Calculations on α′-Ag3In (Pm-3m, no. 221) with MS2 yield a formation energy of -0.07 eV/atom.